Rb2Hg3Se4 (space group P-1) by r2SCAN+rVV10 → theoretical energy band gap 1.37 eV
half-Heusler BiLiMg (space group F-43m, no. 216) by r²SCAN → theoretical energy band gap 0.67 eV [measured: band gap 0.4 eV (antifluorite type)]
tetragonal Cd$_2$Zr$_3$ (space group I4/mmm, no. 139) by r²SCAN → theoretical energy band gap 0.00 eV
orthorhombic C$_4$HfN$_8$Sr$_2$ (space group Pmna, no. 53) by PBEsol → theoretical energy band gap 2.76 eV
monoclinic HfMo$_4$Nb (space group C2/m, no. 12) by r²SCAN → theoretical energy band gap 0.00 eV
orthorhombic NNbS (space group Pmmn, no. 59) by G0W0 with spin-orbit coupling → theoretical energy band gap 1.01 eV
Ba3WO6 (space group P21/c) by HSE06 → theoretical energy band gap 4.30 eV
Th3Pt4 (space group R-3) by r²SCAN → theoretical energy band gap 0.00 eV